Calculated properties

RbCdICl<sub>2</sub> in No. 127 / r2SCAN / net magnetic moment μ 0.00 μ_B/atom
TlI<sub>7</sub> in No. 10 / r2SCAN+rVV10 / E<sub>form</sub> -0.10 eV/atom
MnNi6Al in Fm-3m / r2SCAN / incompressibility 193 GPa
RbBi2F7 in Cmm2 / r2SCAN / E<sub>form</sub> -2.69 eV/atom
SrLuCuSe<sub>3</sub> in No. 63 / DD-r2SCANH with spin-orbit coupling / calculated band gap E<sub>g</sub> 2.16 eV
Cs<sub>2</sub>TlVF<sub>6</sub> in No. 225 / r2SCAN+U / net magnetic moment μ 0.20 μ_B/atom
dicesium uranyl tetrabromide in No. 14 / r2SCAN / incompressibility 11 GPa
AcPTe in No. 11 / HSE06 / calculated smallest valence-to-conduction band separation at the same k-point 1.09 eV / mass per unit volume 6.92 g/cm^3 / energy relative to the most stable decomposition products 51 meV atom⁻¹